DFT results

Within PBEsol, W incorporated on the Ti sublattice in Ti<sub>2</sub>AlN (space group P6<sub>3</sub>/mmc, hexagonal) (1/16 substitution) is found to have a unit cell dimension a of 2.956 Å, a c lattice constant of 13.55 Å, an average distance from the dopant site to its 3 nearest neighbors of 2.114 Å and a per-atom volume change ΔV/V<sub>0</sub> of -0.395 %. When TiN (Fm-3m) is measured, the formation enthalpy is -336.4 kJ/mol, or -1.743 eV/atom (cubic, 298 K). Within r2SCAN, rock-salt titanium mononitride is found to have a formation energy per atom of -1.95 eV/atom. Neutral interstitial O in GaB<sub>6</sub>As (space group C2, monoclinic) (calculated in a cell of 32 atoms) was studied in PBEsol (remark: doubtful: the average over energy may be far from the value at the Fermi level itself, and can even change the other way), where its density of states N(E) averaged over approximately E<sub>F</sub> ± 0.4 eV equals 0.076 states/eV per atom. Measurements on SiC (3C) find a band gap of 2.3 eV (indirect; same value listed for 0 K and room temperature). Within LDA, SiC (space group Imm2) is found to have a theoretical band gap E<sub>g</sub> of 0.20 eV. The (110) surface plane of NaAgO (space group F-43m, cubic) (5.9 Å thick) was studied in RPBE, where its theoretical minimum direct energy gap equals 0.396 eV. Within PBEsol, a neutral Al antisite on the vanadium site in vanadium aluminum carbide MAX phase (space group P6<sub>3</sub>/mmc, hexagonal) (relative to the pure elements, supercell of 32 atoms) is found to have a defect formation enthalpy ΔH<sub>f</sub> of 1.58 eV. Within PBE, the (010) surface plane of AgCuAl<sub>2</sub> (space group Cm, monoclinic) (5.9 Å thick) (remark: doubtful) is found to have a density of states N(E) averaged over approximately E<sub>F</sub> ± 0.2 eV of 0.386 states/eV per atom. Within SevenNet-l3i5 (machine-learned potential), the (110) surface plane of Fe<sub>2</sub>PtNi (space group Pmmm, orthorhombic) (4.3 Å thick) is found to have a surface energy γ of 1.44 J/m².